compound  system  functional  remark  result
bare Ru(0001)  surface Ru atom (bonded to 9 Ru, and to I of the adsorbate; level with the adsorbate-free surface's top heavy atom; one of 9 alike) beside reacted TiI4 (split into I3Ti (on Ru) and I (on Ru)), coverage 0.99 per nm²  RPBE ΔSCF on r2SCAN+rVV10 geometries  its lab check passed, but had no case like this; other products may be lower  core-level Ru 3d5/2 binding energy (from the Fermi level, calibrated to one measured line) 279.67 eV; core-level Ru 3d5/2 binding-energy shift (relative to the substrate's own line) -0.32 eV
clean RuAl(110)  surface Ru atom (bonded to 2 H, 6 Al and 4 Ru, and to B of the adsorbate; 0.3 Å above the adsorbate-free surface's top heavy atom) beside intact adsorbed B2H6, coverage 1.00 per nm²  r2SCAN ΔSCF on r2SCAN+rVV10 geometries  its lab check passed, but had no case like this; its calibration, in a metal, may not carry over; at best metastable, as a reacted form is lower  core-level Ru 3d5/2 binding energy (from the Fermi level, calibrated to one measured line) 279.13 eV